hexagonal Sc2InSe (No. 194) by r2SCAN => shear modulus 43 GPa, Young's modulus 107 GPa
BiMn2O5 (Pbam) by r2SCAN => shear modulus 75 GPa, Young's modulus 192 GPa
LiSnTe2 (C2/c) by r2SCAN => shear modulus 20 GPa, Young's modulus 49 GPa
tetragonal Rb5V3O10 (No. 92) by r2SCAN+U => shear modulus 15 GPa, Young's modulus 38 GPa
orthorhombic ThWB4 (No. 65) by r2SCAN+rVV10 => shear modulus 204 GPa, Young's modulus 475 GPa
TcSi (P213) by r2SCAN => shear modulus 107 GPa, Young's modulus 280 GPa
monoclinic CuBe35Se36 (No. 8) by r2SCAN => shear modulus 26 GPa, Young's modulus 68 GPa
monoclinic Cs3Hg4 (No. 12) by r2SCAN+rVV10 => shear modulus 5 GPa, Young's modulus 11 GPa
triclinic Te2Br2Cl2 (No. 1) by r2SCAN+rVV10 => shear modulus 8 GPa, Young's modulus 20 GPa
tetragonal GdVO4 (No. 141) by r2SCAN+U => shear modulus 49 GPa, Young's modulus 130 GPa
Ba4AsBr5 (Immm) by r2SCAN+rVV10 => shear modulus 12 GPa, Young's modulus 31 GPa
tetragonal CaAg5In (No. 119) by r2SCAN => shear modulus 21 GPa, Young's modulus 57 GPa
Cu17Sn2 (R-3m) by r2SCAN+rVV10 => shear modulus 31 GPa, Young's modulus 87 GPa
tetragonal LaFeIrSi2 (No. 119) by r2SCAN => shear modulus 72 GPa, Young's modulus 179 GPa
orthorhombic SbBr3 (No. 62) by r2SCAN+rVV10 => shear modulus 6 GPa, Young's modulus 15 GPa
monoclinic AgV3O8 (No. 11) by r2SCAN => shear modulus 29 GPa, Young's modulus 75 GPa